DFT results

Calculations on Ba(OH)F in Pmn21 with r²SCAN yield a quadrupole coupling size (O) of 7.50 MHz, a highest NQR line (O) of 2.25 MHz, a field gradient Vzz (H) of 4.07 ×10²¹ V/m², a field gradient's asymmetry (H) of 0.02, a quadrupole coupling size (H) of 0.282 MHz and a highest NQR line (H) of 0.212 MHz.

With r²SCAN, we obtain for Sr₂LaTa₃O₁₁ in Immm a bulk over shear modulus of 1.84, a longitudinal sound speed of 5.74 km/s, a transverse sound speed of 3.22 km/s, a mean sound speed of 3.58 km/s, a Debye temperature of 439 K and a minimum lattice thermal conductivity of 1.1 W/(m K).

With r2SCAN+U, we obtain for Cs₃SrNp₂O₉ in P3m1 a field gradient Vzz (Sr) of -1.69 ×10²¹ V/m², a field gradient's asymmetry (Sr) of 0.00, a quadrupole coupling size (Sr) of 12.5 MHz and a highest NQR line (Sr) of 2.08 MHz.

Calculations on Sc4RhPt2Zn in R-3m with r²SCAN yield an interband ε2 (3 eV) of 6.2 and an interband ε2 (5 eV) of 12.

With r²SCAN, we obtain for Nb₂N₃ in Pnma a computed band gap of 0.00 eV.

Calculations on Zr₃AgGa₃ in C2/m with r²SCAN yield a mean Bader charge (Zr) of 1.37 e, a mean Bader charge (Ag) of -0.88 e and a mean Bader charge (Ga) of -1.08 e.

Calculations on LaMgPd₄Sn₂ in R3̄m with r²SCAN yield an electrons per atom (filled shells, La 5d) of 2.0, a band centre from the Fermi level (filled shells, La 5d) of -2.12 eV, an electrons per atom (filled shells, La 4f) of 0.2, a band centre from the Fermi level (filled shells, La 4f) of -1.92 eV, an electrons per atom (filled shells, Pd 4d) of 9.4 and a band centre from the Fermi level (filled shells, Pd 4d) of -3.28 eV.

With r²SCAN, we obtain for Cs₄RbK₃F₈ in R3̄m a quadrupole coupling size (K) of 1.98 MHz and a highest NQR line (K) of 1.01 MHz.